{"compound": "Si(100)-(2×1), with one OH and one H on each dimer, and every OH on the same side of the row", "system": "surface Si atom (bonded to O and 2 Si, and to O of the adsorbate; 1.4 Å below the adsorbate-free surface's top heavy atom) beside reacted hexafluoroacetylacetone (enol) (inserted into a surface Si-Si bond), coverage 0.85 per nm²", "method": "PBEsol ΔSCF on r2SCAN+rVV10 geometries", "remark": "its lab check passed, but had no case like this; other products may be lower", "Si 2p3/2 XPS peak position on a binding-energy scale zeroed at the adsorbate-free surface's vacuum level and calibrated with one measured line [eV]": 105.44, "ΔE_B(Si 2p3/2) relative to the substrate line [eV]": 1.73}